| Formula | Space group | System | Method | Remark | Result |
|---|---|---|---|---|---|
| cubic MnRuNiGa | F-43m, cubic | neutral Ni antisite on the Ga site (Ni(Ga)), 32-atom cell, from the pure elements | r²SCAN | - | defect formation energy 1.84 eV |
| tetragonal RuPtNi2(110) surface | P4/mmm, tetragonal | 5.6 Å film | HSE06 | - | work function φ 4.92 eV |
| PtTaNbS4Se2 | Cm | - | vdW-DF3-opt1 | - | volume per atom 19.9 Å^3/atom |
| cubic Ta15W | Pm-3m, cubic | vanadium-for-Ta substitution (site 1 of 4), 1 in 30 | rev-vdW-DF2 | - | density of states within about 0.4 eV of the Fermi energy 1.273 states/eV per atom |
| orthorhombic W2B3(100) surface | Imm2, orthorhombic | 4.5 Å film | HSE06 | - | density of states within about 0.2 eV of the Fermi energy 0.242 states/eV per atom |
| triclinic K3BiO4(010) surface | P-1, triclinic | 12.3 Å film | r²SCAN | - | ionization potential 5.20 eV |
| monoclinic Sr2Cu(010) surface | C2/m, monoclinic | 4.3 Å film | r2SCAN+D3(BJ)-ATM | - | E_surf 0.60 J/m² |
| VPt3S2Se6 | - | P substituting for S (next to 3 Pt) in a sheet, 1 in 6 | SevenNet-l3i5 (machine-learned potential) | - | substitution energy E_sub -0.07 eV |
| orthorhombic ZrSi3O8 | Cmmm, orthorhombic | neutral vacant Si site (Va(Si)) (site 2 of 2), 24-atom cell | r²SCAN | - | average displacement of first-nearest-neighbor atoms away from the defect site 0.157 Å; maximum host-atom displacement 0.252 Å |
| rhombohedral ordered Ga0.375Al0.625Sb | R3m, rhombohedral | neutral vacant Ga site (Va(Ga)) (site 3 of 3), 48-atom cell, from the pure elements | r²SCAN | doubtful | defect formation energy 2.74 eV |
| Nb3Ir | Pm-3n | Ta substituting for Nb, 1 in 24 | r²SCAN | - | density of states within about 0.4 eV of the Fermi energy 0.685 states/eV per atom |
| orthorhombic CoPtO3 | Cmmm, orthorhombic | - | PBEsol | - | density of states within about 0.4 eV of the Fermi energy 0.525 states/eV per atom; spin polarization near EF -62.90 %; max. atomic spin moment ms 2.388 μB |
| orthorhombic TiHf2NbO8 | Cmmm, orthorhombic | neutral vacant O site (Va(O)) (next to 2 Hf and 1 Nb), 24-atom cell | r2SCAN+D3(BJ) | doubtful: the cell's symmetry or starting geometry may have kept it from a lower structure | max. atomic spin moment ms 0.488 μB |
| trigonal Ni2AuIn2 | P3m1, trigonal | Pd-for-Au substitution (Pd(Au)) (6-fold site), 1 in 6 | HSE06 | - | density of states within about 0.4 eV of the Fermi energy 0.402 states/eV per atom |
| orthorhombic Ta5Al3 | Fmmm, orthorhombic | neutral B at an interstitial site (B(i)), 32-atom cell | HSE06 | - | density of states within about 0.4 eV of the Fermi energy 0.372 states/eV per atom |
| cubic NbFe2In | Fm-3m, cubic | neutral In antisite on the Fe site (In(Fe)), 32-atom cell | r²SCAN | doubtful: the cells may be in different spin or electronic states, so their differences needn't come from the stated change | density of states within about 0.4 eV of the Fermi energy 0.926 states/eV per atom |
| RhPtCu2 | P4/mmm | neutral Rh vacancy, 32-atom cell, from the pure elements | PET-OMat-S (machine-learned potential) | - | defect formation energy 0.64 eV |
| CaMgN12 | F222 | - | PBEsol | doubtful: the cell and its end members may not have kept one structure | mixing enthalpy with respect to Fddd CaN6 and Fddd MgN6 23.66 meV per atom |
| monoclinic Ga2STe2 | Cm, monoclinic | - | r²SCAN | - | a 7.183 Å; cell parameter along the b axis 12.02 Å; cell parameter along the c axis 4.133 Å; theoretical density 4.858 g/cm3; average nearest-neighbour interatomic distance 2.395 Å; avg. distance from S to its 2 NNs 2.229 Å |
| HgZn2S3 | Fdd2 | (010) surface, 5.9 Å film | HSE06 | - | electron affinity χ 3.60 eV |
| monoclinic ordered GaAs0.875Sb0.125 | Pm, monoclinic | neutral vacant As site (Va(As)) (site 4 of 7), 32-atom cell, from the pure elements | HSE06 | doubtful: it includes the strain energy of another functional's geometry | defect formation energy 3.55 eV |
| Mo2IrRh5 | Amm2 | neutral Mo-on-Rh antisite (site 2 of 3), 32-atom cell, from the pure elements | PBEsol | - | defect formation energy 0.16 eV |
| Na3Sr3As2Sb | P-62m | - | r²SCAN | - | volume per atom 28.5 Å^3/atom |
| trigonal SrMgAu2Ge2(11-20) surface | P-3m1, trigonal | 8.9 Å film | r²SCAN | - | E_surf 0.86 J/m² |